Compound & Space group & Case & Method & Remark & Result & expt. \\
\hline
K2NaCl3 & P-3m1 & - & PBEsol & - & mean electronic dielectric constant ε∞ 2.400; static refractive index n(0) averaged over directions 1.549; linear birefringence (e-ray index minus o-ray index) 0.003 & - \\
Mg4S2SeTe & P3m1 & -3% biaxial strain in the (0001) plane & PBE & doubtful & mean electronic dielectric constant ε∞ 4.719; static refractive index n(0) averaged over directions 2.172 & - \\
InAlN2 & P3m1 & +1.5% biaxial strain in the (0001) plane, other dimensions held & PBE & doubtful & mean electronic dielectric constant ε∞ 6.524; static refractive index n(0) averaged over directions 2.554 & - \\
zinc blende gallium mononitride & - & - & PBE & - & mean electronic dielectric constant ε∞ 6.134; static refractive index n(0) averaged over directions 2.477; linear birefringence (e-ray index minus o-ray index) 0.000 & electronic permittivity 5.3 (zincblende, 300 K), refractive index 2.25 (zincblende, at 1550 nm) \\
Se (elemental selenium) & P3121 & +2% biaxial strain in the (0001) plane, other dimensions held & PBE+D3(BJ) & doubtful & mean electronic dielectric constant ε∞ 18.16; static refractive index n(0) averaged over directions 4.262 & unstrained Se (P3121): electronic permittivity 13.3 (along c, 298 K, crystalline); unstrained Se (trigonal, P3121): refractive index 2.79 (single crystal, at 1060 nm, in the basal plane, 296 K) \\
wurtzite zinc telluride & P63mc & - & PBEsol & doubtful & mean electronic dielectric constant ε∞ 8.794; static refractive index n(0) averaged over directions 2.965 & ZnTe (F-43m): electronic permittivity 7.28 (300 K); ZnTe (cubic (-43m), F-43m): refractive index 2.91 (at 700 nm) \\
In2ScAlN4 & Pm & - & PBEsol & doubtful & mean electronic dielectric constant ε∞ 7.038 & - \\
Al3PAsSb & P3m1 & - & PBE & doubtful & mean electronic dielectric constant ε∞ 10.15 & - \\
Mg2PI & R3m & on the lattice of Mg2AsI & PBE+D3(BJ) & doubtful & mean electronic dielectric constant ε∞ 5.691 & - \\
KNaSbNbO6 & F-43m & +1.5% biaxial strain in the (110) plane & PBE & - & mean electronic dielectric constant ε∞ 4.853; static refractive index n(0) averaged over directions 2.203 & - \\
Sc3InN4 & Pmmm & +3% shear strain between [100] and [010] & PBE & doubtful & mean electronic dielectric constant ε∞ 10.51; static refractive index n(0) averaged over directions 3.241 & - \\
zinc-blende ZnS & F-43m & - & PBE+D2 & - & mean electronic dielectric constant ε∞ 5.968; static refractive index n(0) averaged over directions 2.443; linear birefringence (e-ray index minus o-ray index) 0.000 & electronic permittivity 5.1 (cubic, 298 K), refractive index 2.4 (zincblende, 300 K); ZnS (wurtzite, P63mc): size of the birefringence 0.02 \\
AlGa2N3 & Imm2 & +0.5% biaxial strain in the (001) plane & r2SCAN & - & mean electronic dielectric constant ε∞ 5.025; static refractive index n(0) averaged over directions 2.242 & - \\
HfTiN2Cl2 & Pmm2 & - & PBE+D3(BJ) & doubtful & mean electronic dielectric constant ε∞ 6.873; static refractive index n(0) averaged over directions 2.622 & - \\
YGaN2 & P3m1 & +2.4% biaxial strain in the (0001) plane & PBEsol & doubtful & mean electronic dielectric constant ε∞ 7.887 & - \\
ScGaN2 & R-3m & on the lattice of ScInN2 & PBEsol & - & mean electronic dielectric constant ε∞ 10.13; wavenumber of the lowest-lying optical phonon at the Brillouin zone centre (negative if imaginary) 27.16 1/cm & - \\